Simulation summary

r2SCAN on r2SCAN+rVV10 geometries gives intact adsorbed SiH2(NEt2)2 on (101)-oriented α-cristobalite SiO2 with a single-silanol surface concentration of 4.9 × 10¹⁴ cm⁻² (surface coverage 0.61 nm⁻²) a change in the vacuum energy level from the adsorbate-free to the adsorbate-covered surface of -0.86 eV.